{"formula": "AgGaSeTe", "sg": "R3m, rhombohedral", "xc": "rev-vdW-DF2", "remark": "doubtful: it includes the strain energy of another functional's geometry", "formation energy [eV/atom]": -0.02}
{"formula": "MnZn6", "sg": "Cmmm", "xc": "PBEsol", "density of states within about 0.4 eV of the Fermi level [states/eV per atom]": 0.484, "spin polarisation near the Fermi level [%]": -33.31, "largest spin moment on one atom [μB]": 2.672}
{"formula": "CrFeB4", "sg": "P-6m2", "case": "-1% uniaxial strain along [1-100]", "xc": "LDA", "density of states within about 0.2 eV of the Fermi level [states/eV per atom]": 0.476}
{"formula": "Ba2Mn2OSe2F2", "sg": "I4/mmm", "case": "spins ferromagnetic", "xc": "PBE+U", "largest spin moment on one atom [μB]": 4.318}
{"formula": "HfMo3N4", "sg": "C2/m, monoclinic", "case": "uniaxially strained by +3.6% along [100], zero transverse strain", "xc": "PBE", "calculated band gap [eV]": 0.00}
{"formula": "BeCdNF", "sg": "P3m1, trigonal", "case": "external pressure of 5 GPa", "xc": "PBEsol", "remark": "doubtful", "lattice constant a [Å]": 3.373, "mean distance from the F site to its 3 nearest neighbours [Å]": 2.056}
{"formula": "Zr2Sn2SSe7", "case": "two-dimensional structure, in-plane uniaxial ε = -1.2%, ⊥ shortest lattice translation", "xc": "WC", "work function [eV]": 5.82}
{"formula": "Mg3ZnO4", "sg": "Pmm2, orthorhombic", "case": "biaxial ε∥ = -0.75%, (010) plane", "xc": "PBEsol", "lowest optical phonon at the zone centre (negative if imaginary) [cm⁻¹]": 89.53, "mean electronic relative permittivity": 3.387, "long-wavelength refractive index (mean over directions)": 1.840}
{"formula": "TaN", "sg": "P-62m", "xc": "PBE+SOC", "density of states within about 0.2 eV of the Fermi level [states/eV per atom]": 0.103}
{"formula": "NaLaMn2O6", "sg": "P4/mmm, tetragonal", "case": "uniaxially strained by +0.8% along [110]", "xc": "MACE-MPA-0 (machine-learned potential)", "remark": "not the ground state", "volume [Å³/atom]": 11.5}
{"formula": "MnFe2Pd4Ni5", "sg": "P4mm, tetragonal", "case": "biaxial ε∥ = -1.2%, (110) plane", "xc": "PBEsol", "magnetic moment [μB/atom]": 1.17}
{"formula": "VCr3B3C", "sg": "Amm2, orthorhombic", "xc": "PBEsol", "longest distance from V to its first shell of neighbours [Å]": 2.277}
{"formula": "Mg2CdWTe6", "sg": "I4/m, tetragonal", "xc": "PBEsol", "density of states within about 0.2 eV of the Fermi level [states/eV per atom]": 0.690, "energy relative to the Imm2 structure [meV/atom]": 110.6}
{"formula": "hexagonal Co2Ge", "sg": "P63/mmc", "case": "at 8 GPa", "xc": "PBE", "density of states within about 0.2 eV of the Fermi level [states/eV per atom]": 1.046}
{"formula": "TaPtSe4", "sg": "P2/m, monoclinic", "xc": "r²SCAN+rVV10", "remark": "doubtful: it includes the strain energy of another functional's geometry", "formation energy [eV/atom]": -0.56}
{"formula": "TaNbMo2Al12", "sg": "Pmmm, orthorhombic", "case": "biaxial ε∥ = -1.5%, (001) plane", "xc": "r²SCAN", "longest distance from Mo to its first shell of neighbours [Å]": 2.855, "strain normal to the (001) plane [%]": 0.668}